Computed values

monoclinic HfO2 (P21/c), Ni on Hf's site, charge +1, spin 1/2, about C1 symmetry / DD-PBE0 on HSE06 geometries (remark: a lower, rearranged state exists; the ground state is unsure) / summed spin population Σρ(Hf) -0.02 electrons / summed spin population Σρ(Ni) -0.04 electrons / summed spin population Σρ(O) 1.06 electrons